crystal, space group, case, method, remark, total reaction energy per atom removed [eV]
LaCl3 (bulk), P63/m, etch reaction LaCl3(s) + 2 Hacac(g) → LaCl(acac)2(g) + 2 HCl(g), RPBE//r2SCAN+rVV10, only r2SCAN+rVV10 has a lab check's verdict, 0.97